PBE0-D3(BJ)//ωB97X-D3(BJ) run on gaseous MnMe(CO)4, name: tetracarbonyl(methyl)manganese (remark: not checked against measurements; a ground state's spin is unsure) finished: adiabatic IP = 7.94 eV
rev-vdW-DF2 run on the reaction Al(CH3)3* + TiBr4* → Al(CH3)3Br* + TiBr3* on Al-terminated Al3Ti(110) finished: d(Ti–Br) at the transition state for the bond being cleaved = 3.93 Å, Al-Br separation at the saddle point for the nascent bond = 2.77 Å, magnitude of the imaginary vibrational wavenumber at the saddle point, slab kept rigid = 29 cm-1, total net Bader charge of the adsorbed species in the TS geometry = -1.79 e, ZPE correction to E_a,fwd = 0.00 eV
transition-state theory on optB88-vdW//r²SCAN+rVV10 run on bare (110) face of tungsten, reaction [C2H3O2]* + HfCp2Me2 → Me* + [C2H3O2]Hf(C5H5)2Me* (HfCp2Me2 = bis(cyclopentadienyl)dimethylhafnium) at a full inhibitor layer of acetic acid (bound by AcOH → C2H3O2* + ½ H2; 7.4 per nm²), less one molecule per cell,, 1.48 nm² cell, gas at 10 Pa (remark: not checked against measurements; from a constrained structure, not a true saddle; with estimated vibrations) finished: Arrhenius activation energy of the reaction from the adsorbed state at 250 °C = 3.80 eV, log k (base 10, k in s⁻¹) for the surface reaction from the adsorbed state at 250 °C = -26.6, log10 of the reaction probability per surface collision at 250 °C = -39.6
r²SCAN run on InGaZnO4 in the amorphous phase, Ga atom (bonded to 4 O; 2.88 Å from the defect) at interstitial H (charge -1; as H on metal; nearest metals In at 1.8 Å, Zn at 2.0 Å, Ga at 2.9 Å, Ga at 3.0 Å and Ga at 3.2 Å) (remark: not checked against measurements; a learned potential made the glass; usually not the lowest form at this charge; includes a lasting rearrangement of the glass; without the cell's charged background, about 0.2 eV higher per unit of positive charge; with the core hole its sign may differ) finished: initial-state gallium 1s core-electron binding energy minus its mean value in the film without defects = -0.24 eV, Ga 1s BE shift (initial state only, same atom, defective minus pristine) = 0.04 eV
r²SCAN run on non-crystalline Ga-Zn oxide of metal composition Ga:Zn = 2:1, O atom (bonded to 1 Ga and 2 Zn; 3.43 Å from the defect) at an O vacancy (charge +2; the missing O was bonded to 3 Ga; nearest metals Ga at 2.0 Å, Ga at 2.2 Å, Ga at 2.4 Å, Zn at 3.1 Å and Ga at 3.1 Å) (remark: such values missed their lab check; a learned potential made the glass; the sign means little, as η is near 1) finished: ¹⁷O C_Q = -3.48 MHz, quadrupolar asymmetry = 0.96
r²SCAN run on cubic RuAl in No. 221, substitutional W on the Al sublattice at an anti-phase boundary on (112), with a shift of 1/2[11-1], after sliding sideways from the ideal structure finished: Bader charge of W at the site nearest the fault plane = 0.19 e, d_min(W–X) at the site nearest the fault plane, X = any neighboring atom = 2.528 Å, Bader charge of W far from the fault = 0.91 e, shortest bond length of W in the bulk-like region away from the fault = 2.588 Å, relaxation volume Ω_rel in the bulk-like region distant from the fault = 3.4 Å^3
PBEsol on r²SCAN+rVV10 geometries run on SrTiO3 perovskite with 2 Y on Ti sites and 1 oxygen vacancy per 4 f.u., lowest arrangement found, stress-free, space group Pm, pseudocubic axes a ≤ b ≤ c (remark: not checked against measurements) finished: average Born effective charge of Y along the a axis = 4.44 e, site-averaged b-axis Born effective charge of yttrium = 4.36 e, mean Born effective charge Z*_cc of Y = 4.19 e, average Born effective charge of O along the a axis = -2.60 e, site-averaged b-axis Born effective charge of oxygen = -2.69 e, mean Born effective charge Z*_cc of O = -2.33 e
r²SCAN with semicore states run on non-crystalline Ga-Zn oxide of metal composition Ga:Zn = 1:2, O atom (bonded to 1 Ga and 3 Zn at 1.87 to 2.16 Å), defect-free, quenched sample 1 (remark: such values missed their lab check; a learned potential made the glass) finished: ¹⁷O C_Q = 3.32 MHz
transition-state theory on optB88-vdW//r²SCAN+rVV10 run on SiOCH model surface of methylated a-SiO2 (2.8 Si-CH3/nm², 1.4 OH/nm²), reaction O-H* + IiPr → O* and (IiPr·H)* (IiPr = 1,3-diisopropylimidazol-2-ylidene), 1.45 nm² cell, gas at 10 Pa (remark: r2SCAN+rVV10 missed its lab check on sticking probabilities; no saddle was found; one patch of a glass that a learned potential made; the product can fall back, so it assumes a further step that takes 1 s; the slab may have a lower form) finished: log10 of the net turnover frequency in s⁻¹ at 150 °C, neglecting competing reactions = 4.3, log10 of the net turnover frequency in s⁻¹ at 250 °C, neglecting competing reactions = 2.3, log10 of the net turnover frequency in s⁻¹ at 350 °C, neglecting competing reactions = -0.5, log10 of the net turnover frequency in s⁻¹ at 450 °C, neglecting competing reactions = -2.5
B2GP-PLYP-D3(BJ)//ωB97X-D3(BJ) run on gas-phase dissociative ionization e⁻ + TaF5(NMe3) → TaF4(NMe3) + F⁺ + 2 e⁻ (remark: not checked against measurements) finished: 0 K thermochemical limit for the reaction = 23.67 eV
LAK + Boltzmann transport with a constant relaxation time run on hexagonal BaPt5 in No. 191, r2SCAN structure (remark: the same calculation in r2SCAN missed its lab check on Hall coefficients for a constant mean free path; the mean Hall coefficient's sign depends on the scattering that is assumed; may not be converged) finished: ordinary low-field Hall coefficient R_H for B ∥ a at 295 K (negative for electrons) = 1.37 ×10⁻¹⁰ m³/C, weak-field ordinary Hall constant at 295 K for a c-axis field (positive if hole-like) = 3.58 ×10⁻¹⁰ m³/C, direction-averaged initial slope dρ_H/dB of the ordinary Hall resistivity at 295 K (negative if electron-like) = 2.11 ×10⁻¹⁰ m³/C
RPBE on rescaled r²SCAN geometries run on tetragonal MoSi2 in No. 139, freestanding 0.68-nm-thick (110)-oriented thin film, 3 atomic layers, with 5.6 N atoms/nm² adsorbed in an ordered layer on the top face finished: DOS(E_F) normalised by the number of atoms in the conductor = 0.375 states/(eV atom)